DFT results

CsBa2V3O10 (space group P4/mmm) was studied in r²SCAN, where its net magnetization equals 0.00 Bohr magnetons per atom. Within r²SCAN, Li3CrAl2O6 (space group P21/c) is found to have a net magnetization of 0.25 Bohr magnetons per atom.